Calculated properties

* LiSr4AgAs2Te2 (Pmmn): r²SCAN+rVV10 V/N 29.0 Å³ per atom
* Mg5HfNb5O18(BO3) (Cc), spin-restricted: r²SCANh V/N 13.1 Å³ per atom
* ZnCN2 (I-42d): HSE06 hybrid DFT V/N 7.6 Å³ per atom
* Al6Ge5 (R-3c): HSE06 hybrid DFT calculated VBM–CBM gap 0.84 eV
* NbNi5Cu2Te2 (I4/mmm): r2SCAN meta-GGA formation energy -0.09 eV/atom
* Na2LiBa4AgTe4F4 (P222), (101) slab: r2SCAN meta-GGA surface formation energy 0.47 J/m^2
* ThMnAs2 (P-3m1): r2SCAN meta-GGA V/N 24.1 Å³ per atom
* RaMo6O12 (I4/m), (100) slab: RPBE DFT-RPBE adsorption energy E_ads of H -0.17 eV